First-principles data

compound; symmetry; system; functional; remark; result; experimental value
peroxide defect formed by hole self-trapping (charge state +2) in amorphous In-Ga-Zn-O (In:Ga:Zn = 3:1:2); -; localized within a few Å of a VBM O site, initially with d(O–Zn) = 1.93, 1.95, 2.12 Å and d(O–In) = 2.22 Å; HSE06; "a learned potential made the glass; not checked against measurements, and a related check on crystals missed; a single hole may be bound too weakly; one site in one model"; effective Hubbard correlation energy U of the defect -0.02 eV; -
Al; Fm-3m; (354) surface, unreconstructed, vicinal to (111); r2SCAN+rVV10 on rescaled PBEsol geometries; not checked against measurements; vacuum work function 4.23 eV; Al (fcc, Fm-3m): work function = 4.08 eV
V grown pseudomorphically on W(100); -; -; r2SCAN+rVV10; -; biaxial misfit strain relative to the film's own bcc (100) plane (tensile positive) 6.3 %; -
BaTiO3 (perovskite); -; film orientation: (001), biaxial strain: -2%, SG: P4mm, axes: pseudocubic, a ≤ b; LDA; "the same calculation in r2SCAN+rVV10 missed its lab check; the cell is polar, so this may be a frozen ferroelectric's response; r2SCAN+rVV10 missed a lab check of how strain shifts anatase's soft mode"; "frequency of the soft mode polarized along a 150 cm⁻¹; soft TO mode frequency for E ∥ b 150 cm⁻¹; soft-mode frequency along the c axis 177 cm⁻¹; relative contribution of the soft mode to the lattice dielectric constant along a 0.97; fraction of the b-axis ionic permittivity due to the soft mode 0.97; soft-mode share of the c-axis lattice permittivity 0.35"; -
gas-phase ion-pair formation e⁻ + RuCpMe(CO) → RuMe(CO)⁺ + Cp⁻ + e⁻; -; -; B2GP-PLYP-D3(BJ)//ωB97X-D3(BJ); not checked against measurements; reaction threshold energy from thermochemistry at 0 K 9.83 eV; -
solid Zn(C13H30N3S)2 (C13H30N3S has SMILES CC(C)(C)N=S(C)(=NC(C)(C)C)[N-]C(C)(C)C); -; molecular crystal, sp. gr. C2/c, Z_prim = 2, one ordered configuration of the disordered crystal; rev-vdW-DF2; "this method missed its lab check on differences between like compounds; this functional's sublimation energies depend on the pseudopotentials"; "magnitude of the static lattice energy (vibrations neglected) 157.5 kJ/mol; sublimation enthalpy at 298 K, estimated as the static lattice energy magnitude minus 2RT 152.5 kJ/mol; static sublimation energy without molecular relaxation 172.4 kJ/mol; ΔE_intra (crystal conformation → relaxed gas-phase conformation) -14.9 kJ/mol"; -
rearranged form of fluorinated β-Ga2O3(010), with terminal F and bridging F, after replacing 2.9 O per nm² by 2 F each; -; reaction O(surface) + F2(g) → 2 F(surface) + 1/2 O2(g), 1.37 nm² cell; r2SCAN+rVV10; "not checked against measurements; a rebuilt layer, which a real surface needn't reach"; integral reaction energy at this coverage, averaged from zero coverage -4.28 eV; -
amorphous HfO2 with 6.7 OH per nm²; -; "N atom (in C8H25N4Zr; bonded to 2 C and Zr, and to Hf of the surface) of reacted Zr(NMe2)4 (turned into C8H25N4Zr (with H from the slab, on Hf and O)), coverage 0.84 per nm²"; PBEsol ΔSCF on r2SCAN+rVV10 geometries; "not checked against measurements; one small patch, and a learned potential made the glass; other products may be lower"; N 1s binding energy shift with respect to N bound to 2 C and one Zr in gas-phase TDMAZr -0.46 eV; -
antipolar Pbca-ZrO2 with 6.25% of the host cations replaced by yttrium and 1.56% of the oxygen sites left vacant to compensate; -; εxx = εyy = 0% referred to the polar phase's (111) plane, this phase's own lowest-energy orientation, one SQS realization, Zr30Y2O63; r2SCAN+rVV10; -; "ECN(Y) 6.4; mean Y bond length 2.259 Å; ECN(Zr) 6.7; mean Zr bond length 2.148 Å; ECN(O) 3.4; mean O bond length 2.151 Å"; -
Pca2_1 Hf0.5Zr0.5O2 (001) slab in vacuum (6 cation layers); -; P ∥ c, alternating Hf/Zr planes, 1×2 cell, 1 adsorbed F⁻ (+ face) and 1 O → F (− face) per 53 Å²; r2SCAN+rVV10; "not checked against measurements; the k-mesh can miss a band edge"; "ionization energy at the positive polar face 7.67 eV; ionization energy of the negative polar surface 7.76 eV; Eea (positively polarised face) 4.14 eV; EA (negative polar face) 4.23 eV; computed E_gap (counting any surface states) 3.53 eV"; -
the reaction WOCl* → WCl* + O* on Si-terminated tetragonal WSi2(112); -; -; harmonic transition-state theory on optB88-vdW//rev-vdW-DF2; "the same calculation in rev-vdW-DF2 missed its lab check on barriers; the surface itself rearranges; a much lower path may exist"; log₁₀(k_−1/s⁻¹), reverse step, per site with θ = 1 for each reacting adsorbate, T = 300 °C 2.3; -
zinc-blende cadmium(II) sulfide; F-43m; P substitutional on S (P_{S}); HSE06; "a charge may not be stable; not checked against measurements"; "ZPL of the conduction-band-to-defect transition (initial charge state 0) 1.28 eV; relaxation energy E_rel (electron capture, initial charge 0) 0.44 eV; average phonon energy for electron capture in charge state 0 25 meV; lower bound on the Huang–Rhys factor S for electron capture in charge state 0 17.5; classical nonradiative multiphonon (NMP) barrier for electron capture in charge state 0 0.41 eV; photoluminescence peak energy for radiative recombination of a conduction-band electron with the defect in charge state 0 0.84 eV"; -
interstitial N at the Σ9 (221)[1-10] symmetric tilt grain boundary in CsCl-type RuAl; -; one solute atom per 0.80 nm²; r²SCAN; not checked against measurements; interstitial segregation energy from bulk RuAl at the lowest-energy segregation site (negative if exothermic) -0.64 eV; -
adsorbate reaction SiI* + H* ⟶ HI* + Si* on the (111) surface of copper; -; -; rev-vdW-DF2; not checked against measurements; energy change of the surface reaction, each species adsorbed on its own 1.31 eV; -
TiN(111) capped by 1 ML O in the next-layer N positions, with one in three O bearing H; -; tricarbonyl(trimethylenemethane)ruthenium adsorbed, surface cell area 0.93 nm²; rev-vdW-DF2//r2SCAN+rVV10; not checked against measurements; E_ads of the molecule (negative = bound) -0.60 eV; -
Ru(0001) (clean) vs. a-HfO2 (6.7 OH nm⁻²); -; "initial uptake of HfCl4 after the inhibitor 3-hexyne (100 Pa; a layer with a one-molecule gap in each cell wherever it stays), P_prec = 10 Pa"; transition-state theory on r2SCAN+rVV10 (no better than guessing on published processes); "this method missed its lab check on sticking probabilities; first steps on ideal surfaces, not a film's selectivity; one patch of a glass that a learned potential made; the limits are for a further step that takes 1 s or no time; this approach missed its lab check on selectivity; uptake on HfO2 may be too high; uptake on Ru(0001) is rough"; "lower bound on the uptake rate on Ru(0001) relative to that on HfO2 at 250 °C, as log10 -3.9; lower bound on the uptake rate on Ru(0001) relative to that on HfO2 at 350 °C, as log10 -6.0; upper bound on log10 of the uptake-rate ratio, Ru(0001) to HfO2, at 250 °C -1.3; upper bound on log10 of the uptake-rate ratio, Ru(0001) to HfO2, at 350 °C -1.6"; -